Computed values

We ran HSE06 on Zr2Ti2CrN5 in I4/mmm and found that its density of states within about 0.4 eV of the Fermi energy is 0.294 states/eV per atom, its spin polarisation in the vicinity of the Fermi level is 7.37 % and its largest local magnetic moment (spin contribution) is 2.939 μ_B.
When Cd incorporated on the Ir sublattice (CdIr) in Sr4IrO6 in R-3c (substituted fraction x = 1/4) is calculated with PBEsol, the net spin magnetisation per cell is 5 μ_B and the largest local magnetic moment (spin contribution) is 0.769 μ_B.